transition-state theory on HSE06-D3(BJ)//r2SCAN+rVV10 with a ωB97M-V cluster correction run on Si0.5Ge0.5(100)-(2×1):H (one H per dimer atom), etch step (*Ge)2(*SiH)GeH + NF2(g) → (*Ge)2(*SiH)Ge• + NHF2(g) (NF2• taking H), 1.22 nm² cell (remark: r2SCAN+rVV10 missed its lab check on barriers; one random arrangement of the alloy; semilocal DFT tends to lower or remove radicals' barriers) finished: log10 of the rate of crossing the barrier in s⁻¹ (from the gas at 1 Torr, per free site, 25 °C) = -4.7, log10 of the rate of crossing the barrier in s⁻¹ (from the gas at 1 Torr, per free site, 250 °C) = -1.6, log10 of the rate of crossing the barrier in s⁻¹ (from the gas at 1 Torr, per free site, 600 °C) = 0.3, log10 of the rate constant of crossing the barrier in s⁻¹ (from the adsorbed state, 25 °C) = 4.1
ωB97M-V//r2SCAN+rVV10 run on AlN(0001) fully covered by NH2 and NH3 in a 3:1 ratio, one per top Al site, reaction NH2* + EtOH → OEt* + NH3 (EtOH = ethanol), 1.00 nm² cell (remark: r2SCAN+rVV10 missed its lab check on barriers; an unconfirmed saddle; the polar slab has an unscreened field) finished: activation barrier (from the adsorbed state) = 2.82 eV, transition-state energy (relative to the separated reactants) = 2.36 eV
detailed balance with unit sticking on RPBE//rev-vdW-DF2 run on F adatom on Si/Ti-terminated Ti5Si3(0001) (remark: the same calculation in rev-vdW-DF2 missed its lab check on binding energies; its magnetic state may differ from rev-vdW-DF2's; the program warned about an electronic state) finished: log10 of the desorption rate constant in s⁻¹ (200 °C) = -46.4, log10 of the desorption rate constant in s⁻¹ (300 °C) = -35.7, log10 of the desorption rate constant in s⁻¹ (400 °C) = -28.2
transition-state theory on optB88-vdW//r2SCAN+rVV10 run on methylated amorphous SiO2 (a model of SiOCH), with 2.8 Si-CH3 and 1.4 OH per nm², reaction O-H* + BuCN → O-(BuCN·H)* (BuCN = pentanenitrile), 1.45 nm² cell, gas at 10 Pa (remark: r2SCAN+rVV10 missed its lab check on sticking probabilities; one patch of a glass that a learned potential made; the product can fall back, so it assumes a further step that takes 1 s; the slab may have a lower form) finished: log10 of the net rate per site in s⁻¹, ignoring competing reactions (150 °C) = -12.3, log10 of the net rate per site in s⁻¹, ignoring competing reactions (250 °C) = -10.1, log10 of the net rate per site in s⁻¹, ignoring competing reactions (350 °C) = -9.3, log10 of the net rate per site in s⁻¹, ignoring competing reactions (450 °C) = -10.0
scalar-relativistic PBE0 run on Ge + Se system (two neutral atoms in free space), lowest electronic state found, head-on collision, by centre-of-mass energy (remark: not checked against measurements) finished: distance of closest approach (at 1000 eV) = 0.595 Å, distance of closest approach (at 3000 eV) = 0.4141 Å
DFT (r2SCAN) run on Ru [P63/mmc], in tension along [0001], other stresses relaxed (remark: past the first instability in r2SCAN) finished: shortest Ru-Ru distance (among the unstrained crystal's neighbours, at the highest stress) = 2.63 Å, longest Ru-Ru distance (among the unstrained crystal's neighbours, at the highest stress) = 2.93 Å
hybrid DFT (HSE06) run on rhombohedral lanthanum aluminium oxide, missing aluminum atom complexed with a missing oxygen atom, in its lowest form at each charge (remark: rough, as the host's stress is far from linear; not checked against measurements) finished: relaxation volume (charge -2, Fermi level at the valence band top) = 5.1 Å³, relaxation volume (charge -2, Fermi level at the conduction band bottom) = 8.0 Å³
LAK on r2SCAN geometries run on In-Ga-Zn oxide (amorphous, 3:1:2 metal atomic ratio), O atom (bonded to 2 In and 1 Zn; 3.18 Å from the defect) at an O vacancy holding one H (charge +1; as H on metal; the missing O was bonded to 4 In; nearest metals In at 2.0 Å, In at 2.3 Å, In at 2.4 Å, In at 2.4 Å and In at 3.4 Å) (remark: such values missed their lab check; a learned potential made the glass; the structure isn't a minimum in HSE06; includes a lasting rearrangement of the glass) finished: quadrupole coupling C_Q of ¹⁷O = 4.64 MHz